DFT results

Task: estimate the scalar-relativistic ωB97M-V result for an isolated neutral Ba–W atom pair (lowest state found, E(AB) − E(A) − E(B)) (remark: not checked against measurements).
Answer: interaction potential at an internuclear distance of 0.4 Å 8688.2 eV, interaction potential at an internuclear distance of 0.45 Å 6011.8 eV, interaction potential at an internuclear distance of 0.5 Å 4309.7 eV, interaction potential at an internuclear distance of 0.6 Å 2372.7 eV, interaction potential at an internuclear distance of 0.7 Å 1362.9 eV and interaction potential at an internuclear distance of 0.8 Å 809.1 eV

Q: What does scalar-relativistic ωB97M-V give for an isolated neutral As–Mo atom pair (lowest state found, E(AB) − E(A) − E(B)) (remark: not checked against measurements)?
A: The interaction potential at an internuclear distance of 1.3 Å is 43.46 eV, the interaction potential at an internuclear distance of 1.4 Å is 27.07 eV, the interaction potential at an internuclear distance of 1.5 Å is 16.14 eV, the interaction potential at an internuclear distance of 1.6 Å is 8.974 eV, the interaction potential at an internuclear distance of 1.8 Å is 1.350 eV and the interaction potential at an internuclear distance of 2 Å is -1.454 eV.

Task: estimate the scalar-relativistic LDA result for an isolated pair of neutral Zn and La atoms (lowest electronic state found, relative to the separate atoms) (remark: not checked against measurements).
Answer: interaction potential at an internuclear distance of 1.3 Å 47.08 eV, interaction potential at an internuclear distance of 1.4 Å 31.51 eV, interaction potential at an internuclear distance of 1.5 Å 21.10 eV, interaction potential at an internuclear distance of 1.6 Å 14.13 eV, interaction potential at an internuclear distance of 1.8 Å 6.294 eV and interaction potential at an internuclear distance of 2 Å 2.400 eV

Q: What does scalar-relativistic PBE0 give for an isolated pair of neutral As and Br atoms (lowest electronic state found, relative to the separate atoms) (remark: not checked against measurements)?
A: The interaction potential at an internuclear distance of 0.6 Å is 1050.1 eV, the interaction potential at an internuclear distance of 0.7 Å is 581.8 eV, the interaction potential at an internuclear distance of 0.8 Å is 339.1 eV, the interaction potential at an internuclear distance of 0.9 Å is 209.4 eV, the interaction potential at an internuclear distance of 1 Å is 134.7 eV and the interaction potential at an internuclear distance of 1.1 Å is 88.31 eV.

Task: estimate the scalar-relativistic Hartree-Fock result for an isolated neutral Ru–Te atom pair (lowest state found, E(AB) − E(A) − E(B)) (remark: not checked against measurements).
Answer: interaction potential at an internuclear distance of 0.8 Å 648.3 eV, interaction potential at an internuclear distance of 0.9 Å 411.2 eV, interaction potential at an internuclear distance of 1 Å 268.0 eV, interaction potential at an internuclear distance of 1.1 Å 176.9 eV, interaction potential at an internuclear distance of 1.2 Å 117.5 eV and interaction potential at an internuclear distance of 1.3 Å 77.69 eV

Task: estimate the scalar-relativistic PBE0 result for an isolated neutral He–S atom pair (lowest state found, E(AB) − E(A) − E(B)) (remark: not checked against measurements).
Answer: interaction potential at an internuclear distance of 0.6 Å 63.75 eV, interaction potential at an internuclear distance of 0.7 Å 35.70 eV, interaction potential at an internuclear distance of 0.8 Å 20.22 eV, interaction potential at an internuclear distance of 0.9 Å 11.67 eV, interaction potential at an internuclear distance of 1 Å 6.972 eV and interaction potential at an internuclear distance of 1.1 Å 4.419 eV

Q: What does scalar-relativistic PBE0 give for an isolated neutral O–Pt atom pair (lowest state found, E(AB) − E(A) − E(B)) (remark: not checked against measurements; lacks spin-orbit coupling, which matters here)?
A: The interaction potential at an internuclear distance of 0.8 Å is 158.6 eV, the interaction potential at an internuclear distance of 0.9 Å is 91.35 eV, the interaction potential at an internuclear distance of 1 Å is 52.05 eV, the interaction potential at an internuclear distance of 1.1 Å is 28.23 eV, the interaction potential at an internuclear distance of 1.2 Å is 13.68 eV and the interaction potential at an internuclear distance of 1.3 Å is 4.994 eV.

Q: What does scalar-relativistic ωB97M-V give for an isolated pair of neutral O and Ta atoms (lowest electronic state found, relative to the separate atoms) (remark: not checked against measurements; lacks spin-orbit coupling, which matters here)?
A: The interaction potential at an internuclear distance of 0.8 Å is 143.6 eV, the interaction potential at an internuclear distance of 0.9 Å is 79.99 eV, the interaction potential at an internuclear distance of 1 Å is 43.84 eV, the interaction potential at an internuclear distance of 1.1 Å is 22.23 eV, the interaction potential at an internuclear distance of 1.2 Å is 8.896 eV and the interaction potential at an internuclear distance of 1.3 Å is 0.773 eV.

Task: estimate the scalar-relativistic ωB97M-V result for an isolated neutral He–W atom pair (lowest state found, E(AB) − E(A) − E(B)) (remark: not checked against measurements; lacks spin-orbit coupling, which matters here).
Answer: interaction potential at an internuclear distance of 1.2 Å 8.190 eV, interaction potential at an internuclear distance of 1.3 Å 5.126 eV, interaction potential at an internuclear distance of 1.4 Å 3.252 eV, interaction potential at an internuclear distance of 1.5 Å 2.131 eV, interaction potential at an internuclear distance of 1.6 Å 1.476 eV and interaction potential at an internuclear distance of 1.8 Å 0.881 eV

Q: What does scalar-relativistic CCSD(T) give for an isolated neutral He–Sn atom pair (lowest state found, E(AB) − E(A) − E(B)) (remark: not checked against measurements)?
A: The interaction potential at an internuclear distance of 0.35 Å is 604.3 eV, the interaction potential at an internuclear distance of 0.4 Å is 427.4 eV, the interaction potential at an internuclear distance of 0.45 Å is 310.9 eV, the interaction potential at an internuclear distance of 0.5 Å is 232.3 eV, the interaction potential at an internuclear distance of 0.6 Å is 138.8 eV and the interaction potential at an internuclear distance of 0.7 Å is 87.44 eV.

Q: What does scalar-relativistic PBE0 give for an isolated neutral Se–Hf atom pair (lowest state found, E(AB) − E(A) − E(B)) (remark: not checked against measurements; lacks spin-orbit coupling, which matters here)?
A: The interaction potential at an internuclear distance of 1.6 Å is 10.43 eV, the interaction potential at an internuclear distance of 1.8 Å is 0.348 eV, the interaction potential at an internuclear distance of 2 Å is -3.900 eV and the interaction potential at an internuclear distance of 2.2 Å is -5.253 eV.

Task: estimate the scalar-relativistic r²SCAN result for an isolated neutral Ge–Sb atom pair (lowest state found, E(AB) − E(A) − E(B)) (remark: not checked against measurements).
Answer: interaction potential at an internuclear distance of 1.3 Å 46.04 eV, interaction potential at an internuclear distance of 1.4 Å 29.46 eV, interaction potential at an internuclear distance of 1.5 Å 18.43 eV, interaction potential at an internuclear distance of 1.6 Å 10.97 eV, interaction potential at an internuclear distance of 1.8 Å 2.535 eV and interaction potential at an internuclear distance of 2 Å -1.091 eV

Q: What does scalar-relativistic LDA give for an isolated neutral Co–Br atom pair (lowest state found, E(AB) − E(A) − E(B)) (remark: not checked against measurements)?
A: The interaction potential at an internuclear distance of 0.25 Å is 9695.8 eV, the interaction potential at an internuclear distance of 0.3 Å is 6388.7 eV, the interaction potential at an internuclear distance of 0.35 Å is 4268.7 eV, the interaction potential at an internuclear distance of 0.4 Å is 2904.7 eV, the interaction potential at an internuclear distance of 0.45 Å is 2055.3 eV and the interaction potential at an internuclear distance of 0.5 Å is 1502.4 eV.

Task: estimate the scalar-relativistic CCSD(T) result for an isolated neutral Zn–Hg atom pair (lowest state found, E(AB) − E(A) − E(B)) (remark: not checked against measurements).
Answer: interaction potential at an internuclear distance of 2.4 Å 0.618 eV, interaction potential at an internuclear distance of 2.6 Å 0.286 eV and interaction potential at an internuclear distance of 2.8 Å 0.126 eV

Task: estimate the scalar-relativistic PBE0 result for an isolated neutral H–Ba atom pair (lowest state found, E(AB) − E(A) − E(B)) (remark: not checked against measurements).
Answer: interaction potential at an internuclear distance of 0.05 Å 10381.8 eV, interaction potential at an internuclear distance of 0.07 Å 6478.5 eV, interaction potential at an internuclear distance of 0.1 Å 3761.1 eV, interaction potential at an internuclear distance of 0.125 Å 2612.4 eV, interaction potential at an internuclear distance of 0.15 Å 1919.9 eV and interaction potential at an internuclear distance of 0.2 Å 1153.7 eV

Task: estimate the scalar-relativistic LDA result for an isolated pair of neutral Co and Os atoms (lowest electronic state found, relative to the separate atoms) (remark: not checked against measurements; lacks spin-orbit coupling, which matters here).
Answer: interaction potential at an internuclear distance of 1 Å 131.5 eV, interaction potential at an internuclear distance of 1.1 Å 75.48 eV, interaction potential at an internuclear distance of 1.2 Å 42.07 eV, interaction potential at an internuclear distance of 1.3 Å 22.30 eV, interaction potential at an internuclear distance of 1.4 Å 10.74 eV and interaction potential at an internuclear distance of 1.5 Å 4.046 eV

Q: What does scalar-relativistic LDA give for an isolated neutral N–Kr atom pair (lowest state found, E(AB) − E(A) − E(B)) (remark: not checked against measurements)?
A: The interaction potential at an internuclear distance of 0.125 Å is 11768.1 eV, the interaction potential at an internuclear distance of 0.15 Å is 8472.9 eV, the interaction potential at an internuclear distance of 0.2 Å is 4887.1 eV, the interaction potential at an internuclear distance of 0.25 Å is 3148.6 eV, the interaction potential at an internuclear distance of 0.3 Å is 2123.2 eV and the interaction potential at an internuclear distance of 0.35 Å is 1454.2 eV.

Q: What does scalar-relativistic CCSD(T) give for an isolated neutral Kr–Os atom pair (lowest state found, E(AB) − E(A) − E(B)) (remark: not checked against measurements; lacks spin-orbit coupling, which matters here)?
A: The interaction potential at an internuclear distance of 1.8 Å is 7.844 eV, the interaction potential at an internuclear distance of 2.2 Å is 1.963 eV, the interaction potential at an internuclear distance of 2.4 Å is 1.035 eV, the interaction potential at an internuclear distance of 2.6 Å is 0.595 eV, the interaction potential at an internuclear distance of 2.8 Å is 0.361 eV and the interaction potential at an internuclear distance of 3 Å is 0.217 eV.

Q: What does scalar-relativistic Hartree-Fock give for an isolated pair of neutral Al and Rb atoms (lowest electronic state found, relative to the separate atoms) (remark: not checked against measurements)?
A: The interaction potential at an internuclear distance of 1.1 Å is 76.44 eV, the interaction potential at an internuclear distance of 1.2 Å is 54.12 eV, the interaction potential at an internuclear distance of 1.3 Å is 38.26 eV, the interaction potential at an internuclear distance of 1.4 Å is 27.17 eV, the interaction potential at an internuclear distance of 1.5 Å is 19.49 eV and the interaction potential at an internuclear distance of 1.6 Å is 14.18 eV.

Q: What does scalar-relativistic CCSD(T) give for an isolated neutral S–Zr atom pair (lowest state found, E(AB) − E(A) − E(B)) (remark: not checked against measurements)?
A: The interaction potential at an internuclear distance of 0.2 Å is 11615.2 eV, the interaction potential at an internuclear distance of 0.25 Å is 7109.0 eV, the interaction potential at an internuclear distance of 0.3 Å is 4647.9 eV, the interaction potential at an internuclear distance of 0.35 Å is 3223.6 eV, the interaction potential at an internuclear distance of 0.4 Å is 2328.9 eV and the interaction potential at an internuclear distance of 0.45 Å is 1672.5 eV.

Q: What does scalar-relativistic ωB97M-V give for an isolated pair of neutral Ga and Sb atoms (lowest electronic state found, relative to the separate atoms) (remark: not checked against measurements)?
A: The interaction potential at an internuclear distance of 1.3 Å is 43.34 eV, the interaction potential at an internuclear distance of 1.4 Å is 27.93 eV, the interaction potential at an internuclear distance of 1.5 Å is 17.89 eV, the interaction potential at an internuclear distance of 1.6 Å is 11.24 eV, the interaction potential at an internuclear distance of 1.8 Å is 3.879 eV and the interaction potential at an internuclear distance of 2 Å is 0.751 eV.

Q: What does scalar-relativistic CCSD(T) give for an isolated neutral Tc–Cs atom pair (lowest state found, E(AB) − E(A) − E(B)) (remark: not checked against measurements)?
A: The interaction potential at an internuclear distance of 0.35 Å is 8876.1 eV, the interaction potential at an internuclear distance of 0.4 Å is 6128.3 eV, the interaction potential at an internuclear distance of 0.45 Å is 4426.2 eV, the interaction potential at an internuclear distance of 0.5 Å is 3291.2 eV, the interaction potential at an internuclear distance of 0.6 Å is 1881.3 eV and the interaction potential at an internuclear distance of 0.7 Å is 1091.0 eV.

Q: What does scalar-relativistic PBE0 give for an isolated neutral He–Li atom pair (lowest state found, E(AB) − E(A) − E(B)) (remark: not checked against measurements)?
A: The interaction potential at an internuclear distance of 0.05 Å is 1367.4 eV, the interaction potential at an internuclear distance of 0.07 Å is 891.5 eV, the interaction potential at an internuclear distance of 0.1 Å is 548.8 eV, the interaction potential at an internuclear distance of 0.125 Å is 398.1 eV, the interaction potential at an internuclear distance of 0.15 Å is 303.4 eV and the interaction potential at an internuclear distance of 0.2 Å is 195.5 eV.

Q: What does scalar-relativistic PBE0 give for an isolated neutral Ar–Pt atom pair (lowest state found, E(AB) − E(A) − E(B)) (remark: not checked against measurements; lacks spin-orbit coupling, which matters here)?
A: The interaction potential at an internuclear distance of 1.6 Å is 8.579 eV, the interaction potential at an internuclear distance of 1.8 Å is 2.843 eV, the interaction potential at an internuclear distance of 2 Å is 0.828 eV, the interaction potential at an internuclear distance of 2.2 Å is 0.286 eV, the interaction potential at an internuclear distance of 2.4 Å is 0.248 eV and the interaction potential at an internuclear distance of 2.6 Å is 0.143 eV.

Task: estimate the scalar-relativistic MP2 result for an isolated neutral Fe–Te atom pair (lowest state found, E(AB) − E(A) − E(B)) (remark: not checked against measurements; less sure, as one determinant describes the pair poorly).
Answer: interaction potential at an internuclear distance of 1.1 Å 100.6 eV and interaction potential at an internuclear distance of 1.2 Å 63.74 eV

Q: What does scalar-relativistic MP2 give for an isolated neutral Mo–Pd atom pair (lowest state found, E(AB) − E(A) − E(B)) (remark: not checked against measurements)?
A: The interaction potential at an internuclear distance of 0.45 Å is 3812.8 eV, the interaction potential at an internuclear distance of 0.5 Å is 2786.5 eV, the interaction potential at an internuclear distance of 0.6 Å is 1592.4 eV, the interaction potential at an internuclear distance of 0.7 Å is 940.0 eV, the interaction potential at an internuclear distance of 0.8 Å is 547.5 eV and the interaction potential at an internuclear distance of 0.9 Å is 321.7 eV.

Task: estimate the scalar-relativistic Hartree-Fock result for an isolated neutral Te–Hf atom pair (lowest state found, E(AB) − E(A) − E(B)) (remark: not checked against measurements).
Answer: interaction potential at an internuclear distance of 0.9 Å 457.8 eV and interaction potential at an internuclear distance of 1 Å 295.5 eV

Q: What does scalar-relativistic MP2 give for an isolated neutral Ar–Ti atom pair (lowest state found, E(AB) − E(A) − E(B)) (remark: not checked against measurements; less sure, as one determinant describes the pair poorly)?
A: The interaction potential at an internuclear distance of 0.6 Å is 518.0 eV.

Q: What does scalar-relativistic MP2 give for an isolated neutral Ar–Fe atom pair (lowest state found, E(AB) − E(A) − E(B)) (remark: not checked against measurements; far from CCSD(T), as second order isn't enough)?
A: The interaction potential at an internuclear distance of 1.3 Å is 19.04 eV.

Task: estimate the scalar-relativistic LDA result for an isolated neutral Zr–Cd atom pair (lowest state found, E(AB) − E(A) − E(B)) (remark: not checked against measurements).
Answer: interaction potential at an internuclear distance of 1.3 Å 59.45 eV, interaction potential at an internuclear distance of 1.4 Å 39.90 eV, interaction potential at an internuclear distance of 1.5 Å 26.97 eV, interaction potential at an internuclear distance of 1.6 Å 18.20 eV, interaction potential at an internuclear distance of 1.8 Å 8.005 eV and interaction potential at an internuclear distance of 2 Å 3.119 eV

Q: What does scalar-relativistic Hartree-Fock give for an isolated neutral Mg–Ti atom pair (lowest state found, E(AB) − E(A) − E(B)) (remark: not checked against measurements)?
A: The interaction potential at an internuclear distance of 0.15 Å is 9360.8 eV, the interaction potential at an internuclear distance of 0.2 Å is 5359.4 eV, the interaction potential at an internuclear distance of 0.25 Å is 3364.9 eV, the interaction potential at an internuclear distance of 0.3 Å is 2285.1 eV, the interaction potential at an internuclear distance of 0.35 Å is 1632.2 eV and the interaction potential at an internuclear distance of 0.4 Å is 1148.3 eV.

Task: estimate the scalar-relativistic CCSD(T) result for an isolated neutral C–Co atom pair (lowest state found, E(AB) − E(A) − E(B)) (remark: not checked against measurements).
Answer: interaction potential at an internuclear distance of 0.35 Å 918.4 eV, interaction potential at an internuclear distance of 0.4 Å 657.3 eV, interaction potential at an internuclear distance of 0.45 Å 476.6 eV, interaction potential at an internuclear distance of 0.5 Å 345.6 eV, interaction potential at an internuclear distance of 0.6 Å 178.9 eV and interaction potential at an internuclear distance of 0.7 Å 92.08 eV